Calculated properties

r2SCAN run on AgBiHf2O6 in R3 finished: net magnetization = 0.0 μB/atom
PBE run on Gd5Pd2Bi in I4/mcm, no. 140 finished: net magnetization = 0.9 μB/atom
r2SCAN+U run on FeAuF4 in Pmna finished: net magnetization = 0.0 μB/atom
vdW-DF3-opt2 run on β-InSe in P63/mmc finished: net magnetization = 0.0 μB/atom